Mg2C in Fm-3m, (111) surface, 15.7 Å film
functional: r2SCAN
electron affinity χ: 1.92 eV

TeSe (001) surface in P2₁2₁2₁, orthorhombic, 5.6 Å slab
functional: HSE06
remark: doubtful: this k-mesh is coarse for a metal
electron affinity χ: 3.37 eV